Computed values

1. monoclinic ordered Hf0.5Zr0.25Ti0.25O2 (C2/m): DFT-r2SCAN lattice constant a 9.512 Å, lattice constant b 6.330 Å, lattice constant c 4.787 Å, density 7.191 g/cm³, mean distance to the nearest neighbour 2.015 Å, β of the conventional cell 90.03 °